Simulation summary

According to PBE0-D3(BJ), gaseous [BeMe2]2 has a smallest Be-C interatomic distance, central atom to ligand of 1.703 angstrom, a maximum Be-C distance between the central atom and its ligands of 1.834 angstrom, a q_IAO of the central Be of 1.48 e, a QTAIM charge on the central Be of 1.68 e and a M–M distance, where M is the central atom of 1.990 angstrom.